| Formula | Symmetry | Theory | Remark | Energy of mixing ΔE_mix (reference states: Ti3TaC3 and Nb3TaC3, both in space group Cmcm) [meV atom⁻¹] |
|---|---|---|---|---|
| monoclinic Ti3Nb3Ta2C6 | #6 | MS0 | doubtful: it includes the strain energy of another functional's geometry | -11.45 |